crystal & space group & theory & bulk elastic modulus [GPa] \\
\hline
Fr$_{2}$Na$_{2}$TeSe & Imma & PET-MAD-S 1.6 (machine-learned potential) & 15 \\
BAl$_{6}$P$_{6}$As & R3m & DFT-PBEsol & 89 \\